Simulation summary

tetragonal N3 Ta4 [I4/mmm], F_i defect, HF/H2 atmosphere at 1 bar per gas, in the absence of compound formation by PBEsol on rescaled r2SCAN geometries (remark: not checked against measurements) → log10 of the equilibrium concentration of dissolved F in atoms per host atom at 100 °C -42.4, log10 of the equilibrium concentration of dissolved F in atoms per host atom at 400 °C -25.6, log10 of the equilibrium concentration of dissolved F in atoms per host atom at 800 °C -17.7
cubic Ru1 Ti1 [Pm-3m], F_i defect, F2 partial pressure of 1 bar, provided no compound precipitates by r2SCAN+rVV10 on rescaled r2SCAN geometries (remark: not checked against measurements) → log10 of the equilibrium concentration of dissolved F in atoms per host atom at 100 °C -12.1, log10 of the equilibrium concentration of dissolved F in atoms per host atom at 400 °C -8.3, log10 of the equilibrium concentration of dissolved F in atoms per host atom at 800 °C -6.5
hexagonal Re [P6_3/mmc], F_i defect, HF/H2 atmosphere at 1 bar per gas, in the absence of compound formation by RPBE on rescaled r2SCAN geometries (remark: not checked against measurements) → log10 of the equilibrium concentration of dissolved F in atoms per host atom at 100 °C -74.4, log10 of the equilibrium concentration of dissolved F in atoms per host atom at 400 °C -43.4, log10 of the equilibrium concentration of dissolved F in atoms per host atom at 800 °C -29.0
tetragonal O2 Ru1 [P4_2/mnm], F_i defect, HF/H2 atmosphere at 1 bar per gas, in the absence of compound formation by r2SCAN+rVV10 on rescaled r2SCAN geometries (remark: not checked against measurements; run without spin, though r2SCAN would give the crystal moments) → log10 of the equilibrium concentration of dissolved F in atoms per host atom at 100 °C -62.7, log10 of the equilibrium concentration of dissolved F in atoms per host atom at 400 °C -36.6, log10 of the equilibrium concentration of dissolved F in atoms per host atom at 800 °C -24.4